First-principles data

[HSE06 ΔSCF on r²SCAN+rVV10 geometries] (-111)-oriented monoclinic HfO₂ after surface hydroxylation (2.3 × 10¹⁴ terminal and 2.3 × 10¹⁴ bridging OH groups/cm²), surface Hf atom (bonded to 6 O, and to N of the adsorbate; 1.8 Å below the adsorbate-free surface's top heavy atom; one of 2 alike) beside the adsorbed product of the step O-H* + Ga(NMe2)3 → O-Ga(NMe2)2* + HNMe2, coverage 0.76 per nm² (remark: its lab check passed, but had no case like this; its calibration, in a metal, may not carry over; the product may have lower forms; less sure for a transition metal in a compound): Hf 4f7/2 binding energy (referenced to the vacuum level of the adsorbate-free surface, calibrated to one measured line) = 21.42 eV